Simulation summary

compound; space group; method; remark; result
Ta2V2Cr7FeMo4; I-42m; r²SCAN; doubtful; "N(E) within ~0.4 eV of E_F 0.772 states/eV per atom; spin polarization P close to the Fermi level -12.69 %; largest atomic spin magnetic moment 2.425 Bohr magnetons"
Pb3Y4Si5; C2; r2SCAN+SOC; -; N(E) within ~0.4 eV of E_F 0.412 states/eV per atom
TiMnAgSe4; Imma; PBEsol; -; "N(E) within ~0.4 eV of E_F 0.483 states/eV per atom; largest atomic spin magnetic moment 3.392 Bohr magnetons"
Sn3MoS5Se3; Cm; optB88-vdW; -; N(E) within ~0.4 eV of E_F 0.482 states/eV per atom